First-principles data

formula  space group  functional  result
LaYS₃ (lanthanum yttrium sulfide)  Pnma, #62  r2SCAN  √⟨u_a²⟩ of S at 298 K 0.091 Å; rms displacement u_rms of S along [010] at T = 298 K 0.084 Å; u_rms of S along c at 298 K 0.089 Å
CuMg(SeO₄)₂  P2₁/c, #14  r2SCAN  √⟨u_a²⟩ of Se at 298 K 0.077 Å; rms displacement u_rms of Se along [010] at T = 298 K 0.070 Å; u_rms of Se along c at 298 K 0.074 Å; √⟨u_a²⟩ of O at 298 K 0.106 Å; rms displacement u_rms of O along [010] at T = 298 K 0.104 Å; u_rms of O along c at 298 K 0.097 Å
ZnIrAsO₆  P-31c, #163  r2SCAN  u_rms of Zn along c at 298 K 0.087 Å; rms thermal displacement of Zn atoms normal to the c axis at 298 K 0.083 Å; u_rms of Ir along c at 298 K 0.061 Å; rms thermal displacement of Ir atoms normal to the c axis at 298 K 0.054 Å; u_rms of As along c at 298 K 0.076 Å; rms thermal displacement of As atoms normal to the c axis at 298 K 0.059 Å
FeSbTe  P21/c  r2SCAN  √⟨u_a²⟩ of Fe at 298 K 0.069 Å; rms displacement u_rms of Fe along [010] at T = 298 K 0.063 Å; u_rms of Fe along c at 298 K 0.069 Å; √⟨u_a²⟩ of Sb at 298 K 0.074 Å; rms displacement u_rms of Sb along [010] at T = 298 K 0.069 Å; u_rms of Sb along c at 298 K 0.074 Å
ZrFe₄Si₂  Pnnm, #58  r2SCAN  √⟨u_a²⟩ of Si at 298 K 0.071 Å; rms displacement u_rms of Si along [010] at T = 298 K 0.074 Å; u_rms of Si along c at 298 K 0.064 Å
Cs₃Mo₂O₇Br  P6₃/mmc, #194  r2SCAN  u_rms of Cs along c at 298 K 0.138 Å; rms thermal displacement of Cs atoms normal to the c axis at 298 K 0.158 Å; u_rms of Mo along c at 298 K 0.103 Å; rms thermal displacement of Mo atoms normal to the c axis at 298 K 0.133 Å; u_rms of O along c at 298 K 0.149 Å; rms thermal displacement of O atoms normal to the c axis at 298 K 0.177 Å
MgO (magnesium monoxide)  P6₃mc, #186  r2SCAN  u_rms of Mg along c at 298 K 0.076 Å; rms thermal displacement of Mg atoms normal to the c axis at 298 K 0.074 Å; u_rms of O along c at 298 K 0.077 Å; rms thermal displacement of O atoms normal to the c axis at 298 K 0.076 Å
ordered Zr₀.₅Ti₀.₅S₂  C2/m, #12  r²SCAN+rVV10  √⟨u_a²⟩ of Zr at 298 K 0.135 Å; rms displacement u_rms of Zr along [010] at T = 298 K 0.075 Å; u_rms of Zr along c at 298 K 0.099 Å; √⟨u_a²⟩ of Ti at 298 K 0.128 Å; rms displacement u_rms of Ti along [010] at T = 298 K 0.128 Å; u_rms of Ti along c at 298 K 0.102 Å